First-principles data

GeMgS3 [Pnma]
functional: evGW@r2SCAN
calculated E_g^dir: 1.224 eV
median energy of optical excitations: 4.285 eV

Al2Au3GaTa3Zn3 [P-1]
functional: BEEF-vdW
calculated energy gap: 0.00 eV

W3MoO12 [Pmm2], -1% biaxial strain in the (010) plane
functional: PBEsol
average volume per atom: 13.8 Å3/atom

Ba4BiOP [I4mm]
functional: r2SCAN
calculated E_g^dir: 0.897 eV

AgCr4MnSe8 [F-43m], -0.8% biaxial strain in the (001) plane
functional: PBEsol
average volume per atom: 20.5 Å3/atom

Pd2Cu7Sn3 [Imm2]
functional: PBEsol
DOS within ~0.4 eV of E_F: 0.317 states/eV per atom

CrP2Se6 [R3], -3% biaxial strain in the (0001) plane
functional: r2SCAN+rVV10
a-axis lattice constant: 5.973 Å
c: 20.28 Å
density: 4.674 g cm⁻³
average nearest-neighbor distance: 2.224 Å
shortest P–neighbor distance in the first coordination shell: 2.187 Å
maximum first-shell P–neighbour separation r_max: 2.192 Å

HfN2Nb3 [P4mm]
functional: PET-OMat-S (machine-learned potential)
average volume per atom: 14.0 Å3/atom